Crystal, Symmetry, Case, Functional, Result, experiment
titanium tantalum carbide Ti₂TaC₂, "P6₃/mmc, hexagonal", -, r2SCAN, density 8.04 g/cm3; cohesive energy Ec 7.28 eV per atom, -
copper manganese fluoride CuMnF₄, "P-1, triclinic", -, r2SCAN+U, density 4.42 g/cm3; energy above the lowest-energy combination of other phases 25 meV per atom, -
RbInGeTe₄, "I-4, tetragonal", -, r2SCAN, density 4.57 g/cm3; energy above the lowest-energy combination of other phases 31 meV per atom; cohesive energy Ec 2.81 eV per atom, -
sodium copper manganese sulfide Na₃CuMn₂S₄, "I-42m, tetragonal", -, PBE, density 2.71 g/cm3; energy above the lowest-energy combination of other phases 113 meV per atom; cohesive energy Ec 3.41 eV per atom, -
yttrium rhodium selenide YRh₃Se, "Pm-3m, cubic", no spin, r2SCAN, density 8.26 g/cm3; cohesive energy Ec 4.84 eV per atom; Fermi-level density of states 1.03 per eV per atom, -
mercury telluride Hg₉Te, "P2₁, monoclinic", -, r2SCAN, density 10.76 g/cm3; cohesive energy Ec 0.66 eV per atom; Fermi-level density of states 0.15 per eV per atom, -
BiTaO₄ (bismuth tantalate), "Cmc2₁, orthorhombic", -, r2SCAN, density 9.05 g/cm3; energy above the lowest-energy combination of other phases 20 meV per atom; cohesive energy Ec 6.01 eV per atom, BiTaO4 (phase not stated): density = 9.149 g/cm³ (from XRD lattice parameters)
Ca₂Al₂SiO₇ (C2AS), "P2₁, monoclinic", -, r2SCAN, density 3.06 g/cm3; energy above the lowest-energy combination of other phases -1 meV per atom; cohesive energy Ec 6.31 eV per atom, "Ca2Al2SiO7 (melilite, P-421m): density = 3.0387 g/cm³ (298 K, X-ray density)"
Ca₄AlAsS₄, "P3m1, trigonal", -, r2SCAN, density 2.79 g/cm3; energy above the lowest-energy combination of other phases 58 meV per atom; cohesive energy Ec 4.70 eV per atom, -
NaAlMo2O8, C2/c, -, r2SCAN, density 3.66 g/cm3; energy above the lowest-energy combination of other phases -2 meV per atom; cohesive energy Ec 5.63 eV per atom, "density = 3.638 g/cm³ (monoclinic, theoretical density from crystal structure)"
AcCoH6, R-3m, -, r2SCAN, density 6.54 g/cm3; energy above the lowest-energy combination of other phases -153 meV per atom; cohesive energy Ec 3.27 eV per atom, -
Lu₃O₄Br, "Cmcm, orthorhombic", -, PBE, density 8.35 g/cm3; energy above the lowest-energy combination of other phases 6 meV per atom; cohesive energy Ec 6.56 eV per atom, -
Li₂VIO₇, "P-1, triclinic", -, r2SCAN+U, density 4.07 g/cm3; energy above the lowest-energy combination of other phases 39 meV per atom, -
LiLa2FeO6, R-3, -, r2SCAN, density 6.47 g/cm3; cohesive energy Ec 5.89 eV per atom, -
YRh3B2, P6/mmm, -, r2SCAN, density 8.87 g/cm3; energy above the lowest-energy combination of other phases 2 meV per atom; cohesive energy Ec 6.24 eV per atom; Fermi-level density of states 0.36 per eV per atom, -
Mn5CrO8, C2/m, -, r2SCAN+U, density 4.85 g/cm3; energy above the lowest-energy combination of other phases 12 meV per atom, -